Computed values

crystal  symmetry  case  method  remark  ΔE$_{f}$ [eV]
MgZr3N  Pm-3m  neutral Mg vacancy, 35-atom cell, from the pure elements  r2SCAN+rVV10+SOC  doubtful: it includes the strain energy of another functional's geometry  3.01